Simulation summary

- CH$_{2}$ adsorbed on Ru(0001) already carrying 2.9 CH$_{2}$CHCH$_{2}$ adsorbates per square nanometre, slab area 1.02 × 10⁻¹⁴ cm² per cell: rev-vdW-DF2 net Bader charge of the adsorbate -0.50 e, work-function difference between the surface with and without the adsorbate -0.08 eV, upper end of the adsorbate's harmonic vibrational spectrum 2921 cm-1
- free-standing TiS$_{3}$ monolayer with an Au adatom: r²SCAN+rVV10 (remark: depends on the cell's size; a carrier spreads over the cell; the same atoms are lower as another defect; such values missed their lab check) (0/1+) CTL above the VBM 0.21 eV, (0/1+) CTL below the CBM 0.32 eV, ε(+1/0) − E$_{vac}$ -5.38 eV
- an intermediate of the gas-phase ligand exchange RuOF4 + AlI3 → RuOF3I + AlFI2, singlet, with both the old and the new bonds: PW6B95-D3(BJ)//ωB97X-D3(BJ) (remark: not checked against measurements) ΔH_298 with respect to the isolated reactants -149.1 kJ/mol
- wurtzite GaN (P63mc), B on Ga's site next to interstitial Li, charge +1, Cs symmetry, local vibrational mode: the 4th highest of 9, mostly of atoms other than the defect's Li and B, in a phonon gap: r2SCAN meta-GGA (remark: its lab check passed, but had no case like this) change in harmonic wavenumber when the defect's boron-11 atom is replaced by boron-10 1.5 cm-1
- monoclinic ZrO$_{2}$ (P2$_{1}$/c), Nb$_{Zr}$–H$_{i}$ center, most favourable atomic arrangement for each defect charge: DD-r²SCAN (remark: the supercell may bias an open shell's anisotropy; not checked against measurements) formation energy shift per percent of tensile biaxial (001) strain, q = +1, at E$_{F}$ = E$_{V}$ 3 meV/%, first derivative of the defect formation energy with respect to tensile strain, [100] uniaxial stress, q = +1, Fermi level pinned at the top of the valence band 37 meV/%
- elementary step Al(CH3)3* + RuCl2(CO)3* → Al(CH3)3Cl* + RuCl(CO)3* on Al/Ru-terminated RuAl(110): harmonic transition-state theory on rev-vdW-DF2 (remark: this method missed its lab check on barriers; only an estimate, as no saddle converged) log10 of the site-normalized forward rate constant in s⁻¹ at unit coverages, 200 °C -30.3, log10 of the site-normalized forward rate constant in s⁻¹ at unit coverages, 300 °C -22.5, log10 of the site-normalized forward rate constant in s⁻¹ at unit coverages, 400 °C -17.1, common logarithm of the rate constant of the back reaction in s⁻¹ per site, at 300 °C and unit coverages -22.1
- atomic Cl adsorbed on Co/Si-terminated CoSi(100) precovered with 2.6 acac per nm², 1.56 nm² cell, acac: acetylacetonate: RPBE//rev-vdW-DF2 (remark: the same calculation in rev-vdW-DF2 missed its lab check on clean surfaces) E$_{ad}$ (negative = bound) -2.66 eV
- cubic diamond (C), Rh$_{C}$ defect, spin magnetic moments of 0 and 1 μB in charge states +1 and 0, respectively: HISS (remark: such values missed their lab check) emission FWHM at 0 K for electron capture in charge state +1 0.25 eV, emission FWHM at 0 K for hole capture in charge state 0 0.26 eV
- Al(CH$_{3}$CH(CH$_{2}$)CH$_{3}$)Cl(ads) → AlCl(ads) + CH$_{3}$CH(CH$_{2}$)CH$_{3}$(ads) on D0₂₃ ZrAl$_{3}$(110) (Al-terminated): RPBE//rev-vdW-DF2 (remark: this method puts whole depositions too far uphill) ΔE$_{rxn}$ (species adsorbed separately) 0.30 eV
- amorphous SiO$_{2}$/amorphous InGaZnO$_{4}$ heterostructure, Si atom (bonded to 3 O at 1.61 to 1.65 Å and 1 S at 2.13 Å; bonded to the added S; 0.2 Å into the amorphous SiO2 from the interface) at an O vacancy with added S (charge 0; 0.7 Å into the amorphous InGaZnO4 from the interface) in a stack: PBEsol ΔSCF on HSE06 geometries (remark: atoms' shifts narrowly missed their lab check; one small model of the interface; the frozen core made Si's shifts 12% too large in test molecules) Si 2p chemical shift from the average binding energy in the bulk-like region of the amorphous SiO$_{2}$ in the absence of the defect -0.75 eV, ΔE$_{init}$(Si 2p) relative to the mean binding energy inside defect-free a-SiO$_{2}$ 0.04 eV, core-hole relaxation contribution to the Si 2p chemical shift vs. the defect-free a-SiO$_{2}$ interior average -0.79 eV
- MFM capacitor at V = 0 (film: Pca21 HfO$_{2}$ (001), both electrodes: TiN (111) with Ti termination), 8 cation planes thick, rock-salt TiN strained to fit the film, abrupt single-domain model, polarization counted from cubic fluorite, with 1 O removed for each outermost cation at its top interface, polarized toward the top interface: r²SCAN+rVV10 (remark: the same calculation in HSE06 missed its lab check; electrons in the film probably pin an interface's barrier) n-type SBH (polarization away from the interface) 1.04 eV, electron Schottky barrier height with polarization pointing toward the interface 0.31 eV, hole Schottky barrier height with polarization pointing away from the interface 3.88 eV, p-type Schottky barrier with polarisation pointing towards the interface 4.62 eV
- gas-phase proton-transfer reaction RuHCl(CO)$_{3}$ + H$_{2}$ → RuH$_{2}$(CO)$_{3}$ + HCl: ωB97M-V//ωB97X-D3(BJ) (remark: this method missed its lab check on transition metals' reaction enthalpies) 298 K reaction enthalpy 78.9 kJ/mol, free enthalpy of reaction Δ$_{r}$G at 100 °C and 1 bar 69.2 kJ/mol, free enthalpy of reaction Δ$_{r}$G at 200 °C and 1 bar 66.4 kJ/mol, free enthalpy of reaction Δ$_{r}$G at 300 °C and 1 bar 63.9 kJ/mol, free enthalpy of reaction Δ$_{r}$G at 400 °C and 1 bar 61.4 kJ/mol
- metal-ferroelectric-metal stack of (111)-oriented Pca2_1 Hf$_{0.5}$Zr$_{0.5}$O$_{2}$ and Rh(111) electrodes at zero bias, 6 cation planes thick, ordered alloy, fcc Rh strained to fit the film, abrupt single-domain model, polarization counted from cubic fluorite, with 1/2 O removed for each outermost cation at its top interface: r²SCAN+rVV10 (remark: not checked against measurements; such voltages were far off in lab checks, mostly with the wrong sign) built-in bias from the top-minus-bottom electron barrier difference at zero electric displacement -0.23 V
- S-site Pt in free-standing 1T-SnS$_{2}$ single layer: r²SCAN+rVV10 (remark: such values missed their lab check) (0/2+) CTL above the VBM 0.27 eV, (0/2+) CTL below the CBM 1.68 eV, ε(+2/0) − E$_{vac}$ -6.84 eV
- interstitial Cu near SiO$_{2}$ on Si-strained Si$_{0.75}$Ge$_{0.25}$(001), 2.3 Å into the Si0.75Ge0.25 from interface 2, bonded to 1 Ge + 5 Si at charge +1: HSE06 hybrid DFT (remark: one site in one model) total spin moment in charge state +1 0.00 μB, d$_{min}$ of the Cu atom (bond to Si, q = +1) 2.361 Å, partial charge of the copper atom from intrinsic atomic orbitals, charge state +1 0.76 e
- AlAs (F$\bar{4}$3m), Be_Al substitutional defect at a 90° Shockley partial with Al core, Burgers vector 1/6⟨112⟩, line along ⟨110⟩, glide plane (111), core structure: glide set, with the double-period reconstruction, one defect per 16.1 Å of line: dielectric-dependent r²SCAN hybrid on r²SCAN geometries (remark: the same calculation in r2SCAN missed its lab check in Si; includes the potential of a charged line, which depends on the cell) binding energy to the dislocation (positive = attractive) for a mid-gap Fermi level, charge state +1 at the core and -1 in the bulk 0.84 eV
- F diffusion along the Σ5 (001) twist grain boundary in bcc W: r2SCAN meta-GGA (remark: this method missed its lab check) ΔE$_{sub}$ of F relative to the most stable F state there 0.43 eV, E(F_i) − E(most stable F state there) 0.00 eV
- alpha-AlF$_{3}$(11$\bar{2}$0), reaction Al(HCOO)3* → Al vacancy + Al(HCOO)3(g) at a top Al atom (originally bonded to 5 F), periodic surface cell, 1.39 nm² in area: ωB97M-V//r²SCAN+rVV10 (remark: not checked against measurements; a state may be metastable) desorption energy of the volatile etch product 6.10 eV
- scission of the boron–oxygen bond of BF$_{2}$-OSi(OH)$_{3}$, a cluster model of borosilicate glass, by HF$_{2}$⁻ accompanied by NH$_{4}$⁺ in water, 3 more waters included explicitly, 1 mol dm⁻³ etchant with its components already associated, proceeds associatively: ωB97M-V/SMD//B3LYP-D4 (remark: this method missed its lab check; a lower path may exist; rough, as its top isn't a saddle) gas-phase ΔE$_{el}$ part of the activation Gibbs energy at 25 °C 164.6 kJ/mol, continuum solvation contribution to the Gibbs energy of activation at 25 °C -36.3 kJ/mol, contribution of the zero-point energy change to the free energy of activation at 25 °C -7.2 kJ/mol, thermal enthalpy term ΔH‡_therm of the Gibbs energy of activation at 25 °C 7.0 kJ/mol, contribution of the entropy of activation to ΔG‡ at 25 °C (−TΔS‡) -18.3 kJ/mol
- Si (Fd$\bar{3}$m), Cr_Si at the 60° perfect dislocation, Burgers vector 1/2⟨110⟩, line along ⟨110⟩, glide plane (111), core structure: glide set, with a 5/7 ring and its core atoms paired along the line, one defect per 15.4 Å of line: HSE06 on r²SCAN geometries (remark: the same calculation in r2SCAN missed its lab check) segregation energy to the dislocation for charge state 0, sign chosen so that positive means attraction 1.43 eV
- cubic Sc$_{2}$O$_{3}$ (Ia$\bar{3}$), Al$_{Sc}$–Vac$_{O}$ center, charge 0, on the Sc site with 6 O at 2.12 Å, atom: Sc with 5 O at 2.07 to 2.15 Å, 2.1 Å from the defect: PBEsol ΔSCF on r²SCAN geometries (remark: such values missed their lab check, which had only other elements) Sc 2p BE shift referenced to the same crystallographic site in the pristine host -1.00 eV, Sc 2p BE shift referenced to the mean over Sc sites in the pristine host -1.02 eV
- Al8SbAs7 (F-43m), interstitial Fe, an ordered alloy: r²SCAN with HSE06 band edges (remark: a lower state may be missing; a further charge may be stable) minimum stable charge state 0.00 e
- the aqueous cleavage of the Sc-O bond of Sc(OH)F(H2O)-OSc(OH)2(H2O) (a cluster model of Sc2O3) by HF, 3 further explicit waters, etchant at 1 mol/L, a path on which the metal first binds the new group: PBE0-D3(BJ)/SMD//B3LYP-D4 (remark: this method missed its lab check; the metal has fewer neighbors than in many solids, so may react far more easily than its film; the metal may hold too few waters; ωB97M-V's barriers on metals are below measured ones; forms with a further bridge, which can be much lower, were left out) Δ‡G at 25 °C (greatest increase from the reactants or any preceding local minimum) 39.8 kJ/mol, log₁₀(k$_{TST}$/s⁻¹) per bond (25 °C, [etchant] = 1 M) 5.8
- monoclinic HfO2 (P21/c), Ca on Hf's site next to N on O's site, charge +2, spin 1/2, on the O site with 3 Hf at a mean 2.08 Å, about C1 symmetry, nucleus: O with 1 N at 1.35 Å, 2 Hf at 2.17 to 2.55 Å and 1 Ca at 2.26 Å, 1.35 Å from the atom with the most spin: HSE06 hybrid DFT isotropic ¹⁷O HFCC -16.0 MHz, anisotropic part b of the ¹⁷O hyperfine interaction (A∥ = a$_{iso}$ + 2b) -29.0 MHz, ¹⁷O quadrupolar coupling constant C$_{Q}$ -12.2 MHz, quadrupolar asymmetry parameter η$_{Q}$ 0.44, ∫(ρ↑ − ρ↓) dV over the atom's Voronoi cell 0.155 electrons, s contribution to the site's PAW-sphere spin magnetisation 0.003 electrons